Computed values

PBE run on 2H-SiC (P63mc) finished: theoretical energy band gap = 2.27 eV; vs measured: band gap 3.2 eV (2H)